DFT results

* NbVReMoB4 in Cm, 1/1 SL: r2SCAN meta-GGA mean Mo–neighbor distance (7 nearest neighbors) 2.349 Å, mean Re–neighbor distance (7 nearest neighbors) 2.347 Å
* VMoB3 in Amm2, 1/1 SL: r2SCAN meta-GGA mean Mo–neighbor distance (7 nearest neighbors) 2.319 Å